* vacancy-compensated Mg-doped wurtzite Al0.67Sc0.33N (Mg on 6.25% of cation sites, vacancies on 2.08% of N sites), stress-free, Al29Sc16Mg3N47 SQS supercell, one configuration: r2SCAN+rVV10 effective CN of Al 3.9, mean bond distance of Al to its bonded neighbours 1.905 angstrom, effective CN of Sc 3.9, mean bond distance of Sc to its bonded neighbours 2.075 angstrom, effective CN of Mg 3.6, mean bond distance of Mg to its bonded neighbours 2.038 angstrom
* Gd,Sc-codoped t-Hf0.5Zr0.5O2 (P42/nmc) with 6.25% Gd and 6.25% Sc on the cation sublattice and 3.12% of O sites vacant for charge compensation, stress-free, Hf14Zr14Gd2Sc2O62 SQS supercell, one configuration: LDA (remark: not checked against measurements) average high-frequency dielectric constant ε∞ 5.29
* hydroxylated α-Al2O3(0001) slab carrying 15.3 bridging OH groups per square nanometer of surface, O atom (bonded to W) of intact adsorbed WOF4, coverage = 0.73/nm2: PBEsol ΔSCF on r2SCAN+rVV10 geometries (remark: not checked against measurements; less sure, as electrons probably drifted into a level that the hole pulls down) O 1s core-level shift with respect to W-bound O in gaseous WOF4 -3.05 eV
* m-phase ZrO2 (P21/c) containing lutetium at 3.12% and niobium at 3.12% of all cations, stress-free, Zr30LuNbO64 SQS supercell, one configuration: r²SCAN (remark: not checked against measurements) smallest pseudocubic lattice constant 5.153 angstrom, intermediate pseudocubic lattice parameter 5.224 angstrom, longest edge of the pseudocubic cell 5.330 angstrom
* Ge-H scission by HF2⁻ (aq., Ge(SiH3)2F-H cluster for SiGe), 3 additional explicit H₂O, etchant at 1 mol L⁻¹, alternative pathway (associative) rather than the lowest found: PBE0-D3(BJ)/SMD//B3LYP-D4 (remark: this method missed its lab check; rough, as a constrained structure stands in for a saddle; ωB97M-V's barriers for Ge and SiGe are far above those from measured etch rates) Gibbs free energy of activation ΔG‡ at 25 °C for the greatest climb from the reactants or any previously reached minimum 119.3 kJ/mol
* gas-phase DEA reaction WF4(NH2) + e⁻ → WF3(NH2)⁻ + F: ωB97M-V//ωB97X-D3(BJ) (remark: not checked against measurements) Eth (thermochemical, 0 K) 3.82 eV
* low quartz (silica), C on the Si site complexed with H at an interstitial site (C(Si)–H(i)), lowest-energy configuration for each charge state: DD-r2SCAN (remark: not checked against measurements) P_min (q = -1, EF at VBM), lowest principal value of the elastic dipole tensor Pij (P > 0 for expansion) -7.0 eV, intermediate principal value of the force dipole tensor (elastic dipole, positive for dilation of the crystal) in the -1 charge state, EF at the valence band top -1.3 eV, highest principal component of the elastic dipole tensor, P_max (charge state -1, Fermi level at the valence band maximum, positive for expansion of the host) 7.3 eV
* the gas-phase dissociation Si(SiMe3)F3⁻ → Si(SiMe3)F2⁻ + F: ωB97M-V//ωB97X-D3(BJ) (remark: not checked against measurements; the ion is at best metastable; a dipole-bound anion wouldn't show in this basis) energy of dissociation at 0 K 4.72 eV
* 4H-silicon carbide (P6_3mc, no. 186), P on the Si site complexed with a missing Si atom (PSi–VSi), 4H polytype, charge -2, spin 1/2, on the hexagonal site of Si and the quasi-cubic site of Si, about C1 symmetry, nucleus: C with 3 Si at 1.78 to 1.79 Å, 3.38 Å from the atom with the most spin: r2SCAN on HSE06 geometries Voronoi spin population of the atom 0.142 electrons
* splitting of adsorbed CH3Br into adsorbed CH3 and one bromine adatom on the silicon-terminated (210) face of TiSi (axis lengths b < c < a): rev-vdW-DF2 stretched C-Br bond length in the TS geometry (bond breaking) 2.51 angstrom, ν_imag of the transition state (magnitude, slab frozen) 337 cm-1, net atomic Bader charges summed over the adsorbate in the transition state -0.38 e, ΔZPE‡ (forward) -0.07 eV
* CoSi(100), Co/Si-terminated: CN* → C* + N*: harmonic transition-state theory on optB88-vdW//rev-vdW-DF2 (remark: the same calculation in rev-vdW-DF2 missed its lab check on barriers) log10 k_fwd (s⁻¹) at 200 °C -11.9, log10 k_fwd (s⁻¹) at 300 °C -7.6, log10 k_fwd (s⁻¹) at 400 °C -4.6
* W(C2H4)F5 adsorbed on W(110): rev-vdW-DF2 (remark: a bond is so stretched that an adsorbate may be little more than its pieces) maximum W-F bond length within the adsorbate 2.10 angstrom
* beta-silicon nitride (P6_3/m, no. 176), Ti on the Si site (TiSi), total magnetic moment 1 μB for q = -1 and 2 μB for q = -2: HISS (remark: such values missed their lab check) reorganisation energy λ for q = -1, starting at the q = -2 equilibrium geometry 0.84 eV, Huang–Rhys factor S for relaxation in charge state -1 from the geometry of charge state -2 15, energy of the effective phonon mode at charge -1, 1D configuration coordinate for the -1/-2 transition 48 meV, reorganisation energy λ for q = -2, starting at the q = -1 equilibrium geometry 0.81 eV, Huang–Rhys factor S for relaxation in charge state -2 from the geometry of charge state -1 15, energy of the effective phonon mode at charge -2, 1D configuration coordinate for the -1/-2 transition 46 meV
* amorphous form of InGaZnO4, O atom (neighbours Zn at 2.00 Å (which has 4 O), In at 2.15 Å (6 O), In at 2.16 Å (6 O), In at 2.20 Å (6 O)), pristine structure from quench run 2: LAK ΔSCF on r2SCAN geometries (remark: not checked against measurements; a learned potential made the glass) O 1s core-level shift (CLS) from the mean O binding energy in the pristine film -0.30 eV
* dissociation of adsorbed Rh(cyclo[CCHCHCHCH])(C2H4)2 into Rh(C2H4)2* and cyclo[CCHCHCHCH]* on Rh(211): harmonic transition-state theory on optB88-vdW//rev-vdW-DF2 (remark: the same calculation in rev-vdW-DF2 missed its lab check on barriers; a pose with a barely broken bond is lower; no saddle, and the path may rise further) log10 of the reverse reaction rate per site in s⁻¹ at unit coverages and 300 °C 5.7
* Ge-substituted ZrO2 (monoclinic, P21/c) with a Ge cation fraction of 6.25%, epitaxially strained to the (001) plane of the polar phase at 0% biaxial strain, in its own lowest-energy orientation, single Zr30Ge2O64 SQS: r²SCAN (remark: not checked against measurements) smallest pseudocubic lattice constant 5.053 angstrom, intermediate pseudocubic lattice parameter 5.304 angstrom, longest edge of the pseudocubic cell 5.318 angstrom